Q: What does the study of a defect (r2SCAN, against HSE06's band edges) give for Ag in an interstitial position (Ag_i) in orthorhombic BaGe2O5 (Cmce, no. 64)?
A: The defect's formation energy in mid-gap, under the growth that favours it is 4.27 eV and the mid-gap cost of interstitial Ag from its element is 4.27 eV.